{"compound": "hexagonal BaNbO3", "space_group": "P63/mmc", "method": "DFT (r2SCAN)", "energy of formation [eV per atom]": -3.0}
{"compound": "monoclinic RbKGe2Cl6", "space_group": "P21", "method": "r²SCAN+rVV10", "energy of formation [eV per atom]": -1.5}
{"compound": "tetragonal cesium lithium tungstate", "space_group": "I-4", "method": "DFT-PBE", "density [g/cm³]": 4.03, "energy above competing phases [meV/atom]": 65, "cohesive energy [eV/atom]": 5.55}
{"compound": "orthorhombic TlAlCrF7", "space_group": "Cmcm", "method": "r²SCAN+rVV10", "largest atomic moment [μB]": 2.34, "magnetisation [T]": 0.00, "lead of parallel spins over the best other order [meV per magnetic atom]": -26.6}
{"compound": "GdRh5H3", "space_group": "P31m", "method": "DFT (r2SCAN)", "energy of formation [eV per atom]": -0.3}
{"compound": "tetragonal ReGa4", "space_group": "P4/mmm", "method": "DFT (r2SCAN)", "volume [Å³ per atom]": 18}
{"compound": "monoclinic CsLiFe2S4", "space_group": "Cm", "method": "DFT (r2SCAN)", "density [g/cm³]": 2.77, "energy above competing phases [meV/atom]": 107, "cohesive energy [eV/atom]": 3.83}
{"compound": "tetragonal ThZr2SbO4", "space_group": "P4/mmm", "method": "DFT (r2SCAN)", "energy of formation [eV per atom]": -3.1}